Simulation summary

Task: estimate the r2SCAN+rVV10 result for the Pa-Co compound PaCo2 (P-3m1, trigonal).
Answer: calculated density 11.81 g cm⁻³, decomposition energy (negative if stable) 247 meV/atom, cohesive energy per atom 5.50 eV per atom and DOS(EF) 1.16 per eV per atom

Q: What does r2SCAN0 give for ZnPd7BrF15 (P1, triclinic)?
A: The calculated density is 6.33 g cm⁻³.

Task: estimate the r²SCAN result for Ca7Mn16BeAs16 (Pm).
Answer: calculated density 4.60 g cm⁻³, decomposition energy (negative if stable) 34 meV/atom and cohesive energy per atom 3.72 eV per atom

Task: estimate the r²SCAN result for Co2Ni3 (P4132).
Answer: calculated density 9.00 g cm⁻³, decomposition energy (negative if stable) 83 meV/atom, cohesive energy per atom 4.62 eV per atom and DOS(EF) 0.94 per eV per atom
Experimentally, Co0.4Ni0.6 (alloy, Fm-3m) has a density of 9 g/cm³ (film, electrodeposited).